First-principles data

formula & theory & remark & result \\
\hline
a single Al adatom on Ir(100) & transition-state theory on RPBE with r2SCAN+rVV10's prefactor & the same calculation in r2SCAN+rVV10 missed its lab check on barriers; the prefactor is assumed, and may be tenfold off & rate per path of exchange with a surface atom (25 °C) 6.4e-10 s⁻¹; rate per path of exchange with a surface atom (100 °C) 1.8e-05 s⁻¹; rate per path of exchange with a surface atom (250 °C) 2.1 s⁻¹; rate per path of exchange with a surface atom (400 °C) 1400 s⁻¹ \\
lone Hf ad-atom on W(211) & transition-state theory on r2SCAN+rVV10 with PBEsol's prefactor & this method missed its lab check on barriers; the program warned about an electronic state; the slab's magnetism may be an artefact; the prefactor is assumed, and may be tenfold off & rate per path of exchange with a surface atom (25 °C) 5e-28 s⁻¹; rate per path of exchange with a surface atom (100 °C) 4.5e-20 s⁻¹; rate per path of exchange with a surface atom (250 °C) 5.3e-11 s⁻¹; rate per path of exchange with a surface atom (400 °C) 5.6e-06 s⁻¹ \\
lone In ad-atom on Pd(100) & transition-state theory on RPBE with PBEsol's prefactor & the same calculation in r2SCAN+rVV10 missed its lab check on barriers; the slab's magnetism may be an artefact; the prefactor is assumed, and may be tenfold off & rate per path of exchange with a surface atom (25 °C) 0.57 s⁻¹; rate per path of exchange with a surface atom (100 °C) 210 s⁻¹; rate per path of exchange with a surface atom (250 °C) 180000 s⁻¹; rate per path of exchange with a surface atom (400 °C) 7.8e+06 s⁻¹ \\
lone Sn ad-atom on Ag(100) & transition-state theory on RPBE with r2SCAN+rVV10's prefactor & the same calculation in r2SCAN+rVV10 missed its lab check on barriers; the prefactor is assumed, and may be tenfold off & rate per path of exchange with a surface atom (25 °C) 190000 s⁻¹; rate per path of exchange with a surface atom (100 °C) 5e+06 s⁻¹; rate per path of exchange with a surface atom (250 °C) 2.1e+08 s⁻¹; rate per path of exchange with a surface atom (400 °C) 1.7e+09 s⁻¹ \\
a single Al adatom on Fe(100) & transition-state theory on RPBE & the same calculation in r2SCAN+rVV10 missed its lab check on barriers; the prefactor is assumed, and may be tenfold off & rate per path of exchange with a surface atom (25 °C) 1200 s⁻¹; rate per path of exchange with a surface atom (100 °C) 110000 s⁻¹; rate per path of exchange with a surface atom (250 °C) 1.7e+07 s⁻¹; rate per path of exchange with a surface atom (400 °C) 2.9e+08 s⁻¹ \\
lone Zr ad-atom on Al(110) & transition-state theory on RPBE with r2SCAN+rVV10's prefactor & the same calculation in r2SCAN+rVV10 missed its lab check on barriers; the adatom is metastable, as it's lower once it enters or rearranges the surface; the prefactor is assumed, and may be tenfold off & rate per path of exchange with a surface atom (25 °C) 1.1e+11 s⁻¹ \\
isolated Mo adatom on Ta(110) with 25% Mn in the top layer & transition-state theory on r2SCAN+rVV10 with PBEsol's prefactor & not checked against measurements; the clean slab's structure differs between functionals; the added element's arrangement is assumed; the prefactor is assumed, and may be tenfold off & rate per path of exchange with a surface atom (25 °C) 0.070 s⁻¹; rate per path of exchange with a surface atom (100 °C) 41 s⁻¹; rate per path of exchange with a surface atom (250 °C) 58000 s⁻¹; rate per path of exchange with a surface atom (400 °C) 3.2e+06 s⁻¹ \\
isolated Co adatom on Cu(100) with 25% Pd in the top layer & transition-state theory on PBEsol with r2SCAN+rVV10's prefactor & not checked against measurements; the added element's arrangement is assumed; the prefactor is assumed, and may be tenfold off & rate per path of exchange with a surface atom (25 °C) 0.53 s⁻¹; rate per path of exchange with a surface atom (100 °C) 200 s⁻¹; rate per path of exchange with a surface atom (250 °C) 180000 s⁻¹; rate per path of exchange with a surface atom (400 °C) 7.7e+06 s⁻¹ \\
isolated W adatom on Ru(0001) with 25% Ag in the top layer & transition-state theory on r2SCAN+rVV10 with PBEsol's prefactor & not checked against measurements; the program warned about an electronic state; the slab's magnetism may be an artefact; the added element's arrangement is assumed; the prefactor is assumed, and may be tenfold off & rate per path of exchange with a surface atom (25 °C) 3.7e-27 s⁻¹; rate per path of exchange with a surface atom (100 °C) 2.4e-19 s⁻¹; rate per path of exchange with a surface atom (250 °C) 1.9e-10 s⁻¹; rate per path of exchange with a surface atom (400 °C) 1.7e-05 s⁻¹ \\
lone Si ad-atom on Au(111) & transition-state theory on r2SCAN+rVV10 & this method missed its lab check on barriers; the prefactor is assumed, and may be tenfold off & rate per path of exchange with a surface atom (25 °C) 1.6e+06 s⁻¹; rate per path of exchange with a surface atom (100 °C) 3.2e+07 s⁻¹; rate per path of exchange with a surface atom (250 °C) 1e+09 s⁻¹; rate per path of exchange with a surface atom (400 °C) 6.8e+09 s⁻¹ \\
lone Os ad-atom on Rh(100) & transition-state theory on RPBE with r2SCAN+rVV10's prefactor & the same calculation in r2SCAN+rVV10 missed its lab check on barriers; the prefactor is assumed, and may be tenfold off & rate per path of exchange with a surface atom (25 °C) 260 s⁻¹; rate per path of exchange with a surface atom (100 °C) 27000 s⁻¹; rate per path of exchange with a surface atom (250 °C) 5.2e+06 s⁻¹; rate per path of exchange with a surface atom (400 °C) 9.6e+07 s⁻¹ \\
lone Al ad-atom on Mg(0001) & transition-state theory on PBEsol with r2SCAN+rVV10's prefactor & the same calculation in r2SCAN+rVV10 missed its lab check on barriers; the prefactor is assumed, and may be tenfold off & rate per path of exchange with a surface atom (25 °C) 11000 s⁻¹; rate per path of exchange with a surface atom (100 °C) 530000 s⁻¹; rate per path of exchange with a surface atom (250 °C) 4.3e+07 s⁻¹; rate per path of exchange with a surface atom (400 °C) 4.9e+08 s⁻¹ \\
a single Cu adatom on Pt(100) & transition-state theory on r2SCAN+rVV10 & this method missed its lab check on barriers; the prefactor is assumed, and may be tenfold off & rate per path of exchange with a surface atom (25 °C) 0.14 s⁻¹; rate per path of exchange with a surface atom (100 °C) 70 s⁻¹; rate per path of exchange with a surface atom (250 °C) 84000 s⁻¹; rate per path of exchange with a surface atom (400 °C) 4.3e+06 s⁻¹ \\